Task: estimate the GGA-PBE result for cubic CsPbF3 [Pm-3m].
Answer: net moment 0.00 μB per atom

Task: estimate the vdW-DF-cx result for trigonal thallium tantalum selenide TlTa2Se4 [P3m1].
Answer: net moment 0.00 μB per atom

Task: estimate the GGA-PBE result for orthorhombic calcium chloride CaCl2 [Pnma].
Answer: net moment 0.00 μB per atom

Q: What does r²SCAN+U give for orthorhombic barium iron oxide Ba3Fe2O5 [Immm]?
A: The net moment is 0.00 μB per atom.

Task: estimate the r²SCAN+rVV10 result for Ag4I3Br [I4/mmm].
Answer: net moment 0.00 μB per atom

Task: estimate the r²SCAN+rVV10 result for rhombohedral B1 Be2 Br1 O3 [R3].
Answer: net moment 0.00 μB per atom

Q: What does r2SCAN meta-GGA give for orthorhombic yttrium magnesium boride YMgB8 [Pmc21]?
A: The net moment is 0.00 μB per atom.

Task: estimate the r2SCAN meta-GGA result for tetragonal LaOF [P4/nmm].
Answer: net moment 0.00 μB per atom

Q: What does r2SCAN meta-GGA give for tetragonal H1 K2 P1 Zn1 [I4mm]?
A: The net moment is 0.00 μB per atom.

Task: estimate the r²SCAN+rVV10 result for orthorhombic rubidium silver scandium selenide RbAgSc2Se4 [Cmcm].
Answer: net moment 0.00 μB per atom

Task: estimate the r2SCAN meta-GGA result for tetragonal Li-Ca compound LiCa3 [P4/mmm].
Answer: net moment 0.00 μB per atom

Task: estimate the r2SCAN meta-GGA result for KEuCu2Te4 [P4mm].
Answer: net moment 0.85 μB per atom

Q: What does r²SCAN+rVV10 give for orthorhombic Fr4 Po2 Se1 Sn1 [Cmc21]?
A: The net moment is 0.00 μB per atom.

Task: estimate the r²SCAN+rVV10 result for hexagonal potassium calcium arsenide KCaAs [P-6m2].
Answer: net moment 0.00 μB per atom

Q: What does GGA-PBE give for ScTi2Al [I4/mmm]?
A: The net moment is 0.17 μB per atom.

Task: estimate the r2SCAN meta-GGA result for orthorhombic Ga1 O4 P1 [C2221].
Answer: net moment 0.00 μB per atom

Task: estimate the r2SCAN meta-GGA result for monoclinic Ce-Fe-Al compound CeFe10Al2 [C2/m].
Answer: net moment 1.81 μB per atom

Task: estimate the r²SCAN+rVV10 result for Eu2SiS4 [P21].
Answer: net moment 2.00 μB per atom

Task: estimate the r²SCAN+rVV10 result for rhombohedral mercury manganese chloride HgMnCl4 [R-3m].
Answer: net moment 0.83 μB per atom

Task: estimate the r2SCAN meta-GGA result for tetragonal barium manganese bismuth antimonide BaMnBiSb [I4/mmm].
Answer: net moment 0.00 μB per atom

Task: estimate the GGA-PBE result for rhombohedral sodium beryllium boride NaBeB6 [R-3m].
Answer: net moment 0.00 μB per atom

Task: estimate the r²SCAN+U result for tetragonal cadmium iron oxide Cd6FeO8 [I4/mmm].
Answer: net moment 0.27 μB per atom

Q: What does GGA-PBE give for monoclinic Bi1 Nb1 O3 Se1 [P21/m]?
A: The net moment is 0.00 μB per atom.

Task: estimate the r2SCAN meta-GGA result for cubic actinium manganese oxide AcMnO3 [Pm-3m].
Answer: net moment 0.80 μB per atom

Task: estimate the r2SCAN meta-GGA result for tetragonal strontium platinum germanide SrPtGe3 [I4mm].
Answer: net moment 0.00 μB per atom

Task: estimate the r2SCAN meta-GGA result for tetragonal lithium copper niobium sulfide LiCu2NbS4 [I-4].
Answer: net moment 0.00 μB per atom

Q: What does r2SCAN meta-GGA give for hexagonal Al3 B1 C3 [P63]?
A: The net moment is 0.00 μB per atom.

Task: estimate the r²SCAN+U result for orthorhombic B1 Fe1 O6 Rh2 [Pnma].
Answer: net moment 0.00 μB per atom

Task: estimate the r2SCAN meta-GGA result for tetragonal Ho-Au compound HoAu2 [I4/mmm] (remark: 4f moments left out).
Answer: net moment 0.00 μB per atom

Task: estimate the r2SCAN meta-GGA result for Ti3SiC [Pm-3m].
Answer: net moment 0.00 μB per atom

Q: What does r2SCAN meta-GGA give for L21 Au2ZrIn?
A: The net moment is 0.00 μB per atom.

Q: What does r2SCAN meta-GGA give for tetragonal manganese bismuth nitride Mn4Bi2N [I41/amd]?
A: The net moment is 0.00 μB per atom.